A surface Pt atom (bonded to 9 Pt, and to Si of the adsorbate; 0.2 Å above the adsorbate-free surface's top heavy atom) beside the adsorbed product of the step SiCl4 → SiCl3* + Cl* on bare (111)-oriented platinum surface (areal coverage of 0.94 per square nanometer) was studied in r2SCAN ΔSCF on r2SCAN+rVV10 geometries (remark: its lab check passed, but had no case like this; the program warned about the relaxation's electronic state; the product may have lower forms), where its binding energy of the Pt 4f7/2 photoemission line (zero at the Fermi level, calibrated using one measured line) equals 71.80 eV, its Pt 4f7/2 core-level shift with respect to the substrate line equals 0.74 eV, its initial-state contribution to the Pt 4f7/2 core-level shift relative to the substrate peak equals 0.21 eV and its final-state relaxation term in BE(Pt 4f7/2) − BE(substrate Pt 4f7/2) equals 0.53 eV.